Computed values

trigonal TiSiC2 [P3m1] by DFT-PBE → average volume per atom 11.8 Å^3/atom
GaAlN2 [R3m], +3% biaxial strain in the (0001) plane by HSE06@PBE → calculated energy band gap 3.35 eV
monoclinic SnSi5Ge6 [Cm], -1.2% uniaxial strain parallel to [100] by GFN1-xTB (tight binding) → hole effective mass m_h* harmonically averaged over directions 0.180 m_0, elastic strain energy 1.163 meV per atom, σ_uniaxial (tensile > 0) -1.318 GPa
trigonal ordered In0.5Ga0.5P [P3m1] by DFT-PBEsol → enthalpy of formation -0.26 eV/atom
nickel oxide, atomically thin sheet by RPBE → net spin moment 0.59 Bohr magnetons per atom
orthorhombic ordered TaSi0.5Ge0.5 [Pmm2] by DFT-PBE → calculated energy band gap 0.00 eV
orthorhombic GaAlPSb [Pmm2] by DFT-PBE (remark: without LO-TO splitting) → highest Γ-point phonon frequency 379 cm^-1
AlB3N4 [C2/m], at 4 GPa by PET-OMAD-S+D3(BJ) (machine-learned potential) → average volume per atom 8.6 Å^3/atom
Mg6CdZnS8 [Cmmm] by DFT-r2SCAN → hole effective mass m_h* harmonically averaged over directions 0.480 m_0
tetragonal LaAgTi2O6 [P4/mmm], +1.2% (001) biaxial strain by PBEsol+U → elastic strain energy 3.573 meV per atom, mean in-plane stress σ_∥ (positive = tensile) 3.975 GPa
LiAg2 [P2/m], +0.5% uniaxial strain along [010] by DFT-PBE → N(E) within ~0.2 eV of E_F 0.251 states/eV per atom
MoSSe, atomically thin sheet by DFT-HSE06 (remark: doubtful) → electron affinity (EA) 4.18 eV
Zn4SSeTe2 [Pm] by PBE0@PBE → calculated energy band gap 1.89 eV
orthorhombic Al4P3N [Amm2] by GFN1-xTB (tight binding) → average volume per atom 19.4 Å^3/atom
WNbSTe3, atomically thin sheet by DFT (LDA) (remark: doubtful) → work function 5.06 eV
monoclinic Co6HfZr2Si6 [C2/m] by DFT-PBE → calculated energy band gap 0.00 eV
In2NSb [Pmn21] by PET-MAD-S 1.6 (machine-learned potential) → average volume per atom 23.1 Å^3/atom
trigonal ordered WSe0.5Te1.5 [P3m1], pressurized to 4 GPa by PBE0 → calculated minimum direct band gap 2.107 eV
orthorhombic SnHf2O6 [C222] by DFT-PBEsol → calculated minimum direct band gap 3.719 eV
monoclinic ordered CdS0.5Te0.5 [Cm] by DFT-PBE → effective mass of electrons 0.07 m_0
monoclinic ordered Ge0.75Si1.25C [Pm], -0.8% (100) biaxial strain by DFT-r2SCAN → maximum distance from Si to its first-shell neighbors 2.473 angstrom, ε_zz (z normal to the (100) plane) 0.657 %
orthorhombic ordered Cu3Sn0.5Ge0.5 [Pmm2], -0.8% uniaxial strain parallel to [010] by DFT-PBE → maximum distance from Ge to its first-shell neighbors 2.751 angstrom, strain averaged over the two transverse directions 0.317 %
MnFe3 [P2/m] by MACE-MPA-0 (machine-learned potential) → enthalpy of formation 0.05 eV/atom
CdZn3O4 [Pm], -3% biaxial strain in the (001) plane by DFT-r2SCAN → hole effective mass m_h* harmonically averaged over directions 0.420 m_0